Calculated properties

InPt₅P (space group P4/mmm, #123) by SevenNet-l3i5 (machine-learned potential) → formation energy per atom -0.45 eV atom⁻¹
CsSrBr₃ (cesium strontium bromide) (space group Pnma, #62) by r2SCAN → formation energy per atom -2.40 eV atom⁻¹